Formula; Symmetry; Case; Functional; Remark; Hole mass (harmonic mean over directions) [m_e]
C₆H₈Br₄Hg₂N₂; P1̄; -; rVV10; doubtful; 1.315
KTaO3; Pm-3m; -1% biaxial strain in the (110) plane; GGA-PBEsol; doubtful; 1.436